| Compound | Symmetry | Case | Theory | Remark | Energy of formation [eV] |
|---|---|---|---|---|---|
| rhombohedral MgY2SiO6 | #148 | neutral vacant Mg site (VMg), 40-atom supercell, referenced to the pure elements | HSE06 | doubtful: it includes the strain energy of another functional's geometry | 9.5 |
| rhombohedral Hf2RuAl3 | #166 | neutral vacant Al site (VAl), 24-atom supercell, referenced to the pure elements | HSE06 | doubtful: it includes the strain energy of another functional's geometry | 3.0 |
| orthorhombic Sr5Pd2Sn | #69 | neutral vacant Sr site (VSr) (3-fold site), 32-atom supercell, referenced to the pure elements | PET-MAD-S 1.6 (machine-learned potential) | - | 1.7 |
| Y3Cu2Ga7 | R-3m | neutral B interstitial, 48-atom cell, from the pure elements | optB88-vdW | doubtful: it includes the strain energy of another functional's geometry | 2.1 |
| trigonal HgZn2STe2 | #156 | neutral vacant Te site (VTe) (next to 3 Hg and 1 Zn), 24-atom supercell, referenced to the pure elements | LDA | - | 0.9 |
| tetragonal Pt3Cu2Al3 | #99 | neutral vacant Al site (VAl) (next to 4 Al, 4 Cu and 4 Pt), 32-atom supercell, referenced to the pure elements | r²SCAN | - | 1.6 |
| orthorhombic FePt3Ni2 | #65 | neutral Ni on the Fe site (NiFe), 36-atom supercell, referenced to the pure elements | r2SCAN+rVV10 | doubtful: it includes the strain energy of another functional's geometry | 0.4 |
| trigonal Ti6CoS2 | #157 | neutral Co on the Ti site (CoTi) (11-fold site), 27-atom supercell, referenced to the pure elements | r²SCAN | - | 1.9 |
| monoclinic Co3Ag2Cu3 | #8 | neutral vacant Co site (VCo) (next to 5 Ag, 2 Co and 5 Cu), 24-atom supercell, referenced to the pure elements | r²SCAN | - | 0.2 |
| TiRh2Al | I4/mmm | neutral Rh vacancy, 32-atom cell, from the pure elements | mBEEF | doubtful: it includes the strain energy of another functional's geometry | 2.8 |
| tetragonal Nb4Pt5Sn5 | #82 | neutral Nb on the Sn site (NbSn) (4-fold site), 28-atom supercell, referenced to the pure elements | r2SCAN+D3(BJ) | doubtful: it includes the strain energy of another functional's geometry | 3.1 |
| tetragonal Pb2SeTe | #129 | neutral Pb on the Se site (PbSe), 32-atom supercell, referenced to the pure elements | SevenNet-l3i5 (machine-learned potential) | - | 2.1 |